Simulation summary

## La4O (space group Pm-3m)
MACE-MPA-0 (machine-learned potential) results
bulk modulus B_0: 47 GPa

## HfPtSi (space group Imm2)
DFT (r2SCAN) results
bulk modulus B_0: 190 GPa